Simulation summary

## Cs2CaMg2S4 [C2/m]
r2SCAN results
⟨dNN⟩ (Ca site, 6-fold coordination): 2.918 Å

## CaTaNbO6 [Cm]
r2SCAN results
⟨dNN⟩ (Ca site, 6-fold coordination): 2.386 Å